1. Mo₂WB₆ in R-3m: r2SCAN (remark: doubtful: the cell and its end members may not have kept one structure) mixing enthalpy with respect to P6/mmm MoB₂ and P6/mmm WB₂ -17.80 meV atom⁻¹